DFT results

Within DFT (r2SCAN), the (001) face of TiCu2 (Cmcm, No. 63) (TiCu2 termination above TiCu2) is found to have a surface energy σ of 1.81 J/m².
Within r2SCAN+U, the (110) face of Mn2Sn3O8 (C2/m, No. 12) (O termination above O and Mn) is found to have a surface energy σ of 1.19 J/m².
The (110) face of Fe(BF4)F (C2/c, No. 15) (F termination above BF) was studied in r2SCAN+U, where its surface energy σ equals 0.23 J/m².
The (102) face of Bi2OSe2 (P4/nmm, No. 129) (Bi termination above Bi and O) was studied in r2SCAN+rVV10, where its surface energy σ equals 0.63 J/m².
Within DFT (r2SCAN), the (001) face of YSbF8 (P2_1/m, No. 11) (a half-occupied layer of F termination above a half-occupied layer of F and Sb) is found to have a surface energy σ of 0.19 J/m².
The (001) face of Ni2Pt (C2/m, No. 12) (a half-occupied layer of Ni termination above Pt) was studied in DFT (r2SCAN), where its surface energy σ equals 2.22 J/m².
Within DFT (r2SCAN), the (001) surface of PuSi (Pnma) (ending in PuSi over PuSi) is found to have a surface energy σ of 1.34 J/m².
Within DFT (r2SCAN), the (110) face of double perovskite Ba2NiOsO6 (2 O termination above Ba2NiOsO2) is found to have a surface energy σ of 0.96 J/m².
Within DFT (r2SCAN), the (010) face of Cr2P5O16 (P2/c, No. 13) (2 P termination above 4 O) is found to have a surface energy σ of 1.02 J/m².
Within DFT (r2SCAN), the (001) surface of SmCo2In (Pmma) (ending in In over Sm) is found to have a surface energy σ of 0.81 J/m².
The (001) face of Sr7Ru4O19 (C2/m, No. 12) (Sr termination above O) was studied in DFT (r2SCAN), where its surface energy σ equals 0.76 J/m².
The (001) surface of Sr2ZnBiP (P21/m) (ending in Sr over Bi) was studied in r2SCAN+rVV10, where its surface energy σ equals 0.63 J/m².
The (001) face of AgHg2InSe4 (I-42m, No. 121) (a half-occupied layer of Hg termination above 2 Se) was studied in r2SCAN+rVV10, where its surface energy σ equals 0.24 J/m².
Within DFT (r2SCAN), the (102) surface of Cu2BeSiSe4 (I-42m) (ending in Cu2BeSiSe4 over Cu2BeSiSe4) is found to have a surface energy σ of 0.44 J/m².
The (010) surface of ZrRh (Cmcm) (ending in Zr over Rh) was studied in DFT (r2SCAN), where its surface energy σ equals 1.76 J/m².
The (111) surface of Ba2Pt3O8 (C2/m) (ending in O over PtO) was studied in DFT (r2SCAN), where its surface energy σ equals 0.98 J/m².
Within DFT (r2SCAN), the (110) surface of LiNiH3 (Pm-3m) (ending in half a plane of H over LiNiH) is found to have a surface energy σ of 1.08 J/m².
Within DFT (r2SCAN), the (01-12) face of Ba4PtO6 (R-3c, No. 167) (a half-occupied layer of Ba termination above O) (remark: The ionisation energy lies outside the usual range, so it may be wrong) is found to have a surface energy σ of 0.91 J/m².
The (100) face of BaNd2PtO5 (P4/mbm, No. 127) (Nd termination above 2 O) was studied in DFT (r2SCAN) (remark: The ionisation energy lies outside the usual range, so it may be wrong), where its surface energy σ equals 1.68 J/m².
Within r2SCAN+rVV10, the (10-10) face of CH3O3PPb (R-3, No. 148) (H (out of H2O) termination above H, HC (out of H3CPO), H, H, CO, O (out of HO), H2P (out of H2CP), Pb, O, HO (out of H2O) and CO) is found to have a surface energy σ of 0.20 J/m².
Within DFT (r2SCAN), the (20-1) face of Sr2Mg3Cu2 (C2/m, No. 12) (a half-occupied layer of Sr termination above Mg) is found to have a surface energy σ of 0.70 J/m².
Within DFT (r2SCAN), the (101) surface of Cu2PSe4 (I-42m) (ending in Se over Cu) is found to have a surface energy σ of 0.27 J/m².
The (01-1) surface of Y3AgO6 (P-1) (ending in half a plane of AgO2 over Y) was studied in DFT (r2SCAN), where its surface energy σ equals 1.57 J/m².
Within DFT (r2SCAN), the (111) face of monoclinic BiScO3 (a half-occupied layer of O termination above Bi) is found to have a surface energy σ of 0.76 J/m².
Within DFT (r2SCAN), the (112) surface of YbIrIn5 (P4/mmm) (ending in 2 In over YbIrIn) is found to have a surface energy σ of 0.91 J/m².
The (001) face of LaZn2Al (Cmcm, No. 63) (Zn termination above LaAl) was studied in DFT (r2SCAN), where its surface energy σ equals 1.17 J/m².
Within DFT (r2SCAN), the (110) surface of cubic perovskite CsCdF3 (Pm-3m) (ending in half a plane of F over CsCdF) is found to have a surface energy σ of 0.56 J/m².
Within DFT (r2SCAN), the (010) face of B33 HfNi (Cmcm, No. 63) (Hf termination above Ni) is found to have a surface energy σ of 1.81 J/m².
Within DFT (r2SCAN), the (001) face of Ba2InSn (P2_1/m, No. 11) (Ba termination above Sn) is found to have a surface energy σ of 0.64 J/m².
Within r2SCAN+U, the (211) face of RbMnCl3 (Pm-3m, No. 221) (a half-occupied layer of Cl termination above RbMnCl) is found to have a surface energy σ of 0.26 J/m².
Within DFT (r2SCAN), the (101) face of Y2Ni2Ga (Immm, No. 71) (a half-occupied layer of Ga termination above Y) is found to have a surface energy σ of 1.52 J/m².
Within r2SCAN+rVV10, the (100) surface of NaCdSb (Pnma) (ending in Na over Cd) is found to have a surface energy σ of 0.45 J/m².